Simulation summary

Rh₄Sc₃Zn (R3̄m), (0001)-oriented surface / r²SCAN / E_vac − EF 4.23 eV
Br₆IrMn (C2/m), (100)-oriented surface / r²SCAN / E_vac − EF 6.30 eV
Al₁₀Fe₂Y (Cmcm), (010)-oriented surface / r²SCAN / E_vac − EF 4.51 eV
AgCa₃Sn₃ (C2/m), (101̄)-oriented surface / r²SCAN / E_vac − EF 3.28 eV
N₃Sc₃Zr (C2/m), (102)-oriented surface / r²SCAN / E_vac − EF 2.40 eV
Ge₂Y (Cmmm), (010)-oriented surface / PBEsol / E_vac − EF 4.59 eV
Zr3AlC2 MAX phase (P63/mmc), (10-10) surface / r2SCAN+rVV10 / E_vac − EF 3.43 eV
TiW₇ (P4/mmm), (111)-oriented surface / r2SCAN+rVV10 / E_vac − EF 4.25 eV
GeIn₂Mn₂ (P3̄m1), (011̄1)-oriented surface / r²SCAN / E_vac − EF 4.01 eV
A15 GaNb₃, (221)-oriented surface / r²SCAN / E_vac − EF 3.91 eV
As₂Ni₂Sm (P4/nmm), (100)-oriented surface, NSP calculation / r²SCAN / E_vac − EF 4.14 eV
FeGe₂Nd (P2₁/m), (001)-oriented surface / r²SCAN / E_vac − EF 4.39 eV